Computed values

O diffusion in bulk bcc Mo
functional: RPBE
remark: the same calculation in r2SCAN missed its lab check
energy of the substitutional O above the most stable state of O there: 0.25 eV